Calculated properties

ordered Hg0.25Zn0.75Se0.5Te0.5 [Cm, no. 8] was studied in DFT (r2SCAN) (remark: without LO-TO splitting), where its top zone-centre optical mode equals 209 cm-1.
Within DSH, BaSr3SbBr5 [Imm2, no. 44] (-2.4% biaxial strain in the (010) plane, other dimensions held) is found to have a computed band-gap energy of 2.76 eV.